Simulation summary

Within DFT-PBEsol, Cu3VS3Se (space group R3m, no. 160) (remark: without LO-TO splitting) is found to have a highest Γ-point phonon frequency of 444 cm⁻¹.
Within rVV10, ordered Hf0.5Ti0.5SeTe (space group P-3m1, no. 164) (under uniaxial strain of +1.5% in the [11-20] direction) (remark: without LO-TO splitting) is found to have a highest Γ-point phonon frequency of 248 cm⁻¹.